Bi2S3, sheet, on the lattice of Bi2Se3 / DFT-HSE06 / computed lowest direct bandgap: 1.978 eV
Sc4InN5 in R-3m / LAK / computed lowest direct bandgap: 2.004 eV